Calculated properties

SnGeSi4O12 (C2) (-1% biaxial strain in the (001) plane) was studied in GGA-PBE (remark: doubtful), where its hole effective mass (harmonic mean over directions) equals 3.123 mₑ.
Hg₃Pb₂Se₅ (I4̄m2, No. 119) was studied in GGA-PBEsol (remark: doubtful), where its hole effective mass (harmonic mean over directions) equals 0.382 mₑ.
Within r2SCAN meta-GGA, Ga₄CdZnSe₈ (C2, No. 5) is found to have a hole effective mass (harmonic mean over directions) of 0.384 mₑ.
scheelite strontium tungstate (ε_biax = -3% in the (001) plane) was studied in GGA-PBEsol, where its hole effective mass (harmonic mean over directions) equals 2.197 mₑ, its strain energy equals 13.83 meV/atom and its mean in-plane normal stress in the tension-positive convention equals -5.107 GPa.
Within r2SCAN meta-GGA, In3AlP4 (P-43m) is found to have a hole effective mass (harmonic mean over directions) of 0.259 mₑ.
MgB₂ZrO₆ (R3̄, No. 148) ((0001) plane strained biaxially by -2.25%, remaining dimensions unchanged) was studied in GLLB-SC, where its hole effective mass (harmonic mean over directions) equals 2.539 mₑ.
Al₄InP₅ (R3m, No. 160) (-3% uniaxial deformation along [0001], cell otherwise fixed) was studied in GGA-PBEsol, where its hole effective mass (harmonic mean over directions) equals 0.375 mₑ, its strain energy equals 9.636 meV/atom and its axial stress under uniaxial loading (tensile positive) equals -4.812 GPa.
Within DFT-LDA, ScGe₂SbTe₅ (P3m1, No. 156) (under +2.25% shear between [112̄0] and [0001]) is found to have a hole effective mass (harmonic mean over directions) of 0.111 mₑ.
Within GGA-PBE, HfTi3O8 (R-3m) is found to have a hole effective mass (harmonic mean over directions) of 0.626 mₑ.
Within GGA-PBE, SnTiBa₂O₆ (Pmm2, No. 25) (at p = 9 GPa) (remark: doubtful) is found to have a hole effective mass (harmonic mean over directions) of 1.078 mₑ.
Within r²SCAN+D4, strontium zinc oxide (Pnma, No. 62) is found to have a hole effective mass (harmonic mean over directions) of 1.663 mₑ.
Within GFN1-xTB (tight binding), Mo₂SSe₃ (Imm2, No. 44) ((010) plane strained biaxially by +2%, remaining dimensions unchanged) (remark: doubtful: it relaxed to a cell whose proportions differ from the given one's by over 8%) is found to have a hole effective mass (harmonic mean over directions) of 1.317 mₑ, a strain energy of 7.701 meV/atom and a mean in-plane normal stress in the tension-positive convention of 3.041 GPa.
Within GGA-PBE, MgY2S4 (P-6m2) is found to have a hole effective mass (harmonic mean over directions) of 1.928 mₑ, a G_Hill of 8.12 GPa, a Young's modulus (Voigt–Reuss–Hill average) of 23.18 GPa, a C11 of 59.82 GPa and a C12 of 51.61 GPa.
Within GGA-PBE, tetragonal perovskite barium titanate (-4.5% uniaxial deformation along [001], cell otherwise fixed) (remark: doubtful) is found to have a hole effective mass (harmonic mean over directions) of 1.162 mₑ.
CdBaAsF (P4/nmm, No. 129) (uniaxial [001] strain of +2%) was studied in rev-vdW-DF2, where its hole effective mass (harmonic mean over directions) equals 0.351 mₑ, its strain energy equals 1.208 meV/atom and its axial stress under uniaxial loading (tensile positive) equals 0.807 GPa.
Within LAK, InGa3P4 (R3m) is found to have a hole effective mass (harmonic mean over directions) of 0.313 mₑ.
Within GGA-PBEsol, Ba3Ti2SnO9 (Pmm2) (+1.5% uniaxial strain along [010]) (remark: doubtful) is found to have a hole effective mass (harmonic mean over directions) of 1.164 mₑ.
Within LAK, Al₂GaIn₅N₈ (Cm, No. 8) (ε_biax = -3.6% in the (001) plane) is found to have a hole effective mass (harmonic mean over directions) of 0.486 mₑ.
Within GGA-PBE, HgMg₃Te₄ (R3m, No. 160) is found to have a hole effective mass (harmonic mean over directions) of 0.203 mₑ.
B4 magnesium oxide was studied in PBE+D3(BJ)-ATM, where its hole effective mass (harmonic mean over directions) equals 1.020 mₑ.
Within AM05, YTaO4 (C2/m) (remark: doubtful) is found to have a hole effective mass (harmonic mean over directions) of 7.779 mₑ.
Within revTPSS, SnSi₅ (Imm2, No. 44) (at p = 0.5 GPa) (remark: doubtful: the gap is so narrow that the bands may be inverted) is found to have a hole effective mass (harmonic mean over directions) of 0.200 mₑ.
Within GGA-PBEsol, MgGeO3 (C2/m) (-3% biaxial strain in the (001) plane) (remark: doubtful) is found to have a hole effective mass (harmonic mean over directions) of 3.711 mₑ.
Within r2SCAN meta-GGA, Sn₂Hf₂S₇Te (Cm, No. 8) (remark: doubtful: the gap is so narrow that the bands may be inverted) is found to have a hole effective mass (harmonic mean over directions) of 0.409 mₑ.